* BaCdSn (space group P6_3/mmc): mBEEF DOS near E_F (about ±0.2 eV) 0.189 states/eV per atom